TM run on Ge1 Mn2 (P6₃/mmc, hexagonal), As substituting for Ge, 16.7% As finished: density of states N(E) averaged over approximately EF ± 0.4 eV = 0.805 states/eV per atom, spin polarization near the Fermi level = -14.26 %, net spin magnetisation per cell = 23.9 μB, maximum site-projected spin moment = 2.493 μB
OFR2 run on Al1 Ni5 Pt6 (C2/m, monoclinic) finished: density of states N(E) averaged over approximately EF ± 0.4 eV = 1.172 states/eV per atom, spin polarization near the Fermi level = -42.11 %, maximum site-projected spin moment = 0.756 μB